First-principles data

pentatitanium trisilicide (P63/mcm, hexagonal), Cl on Si's site near Si on Ti's site, replacing a single Ti atom at Wyckoff position 4d
functional: r²SCAN
remark: probably only metastable against splitting into two defects
off-site displacement of Cl relative to the nearest Si site of the defect-free lattice: 0.24 Å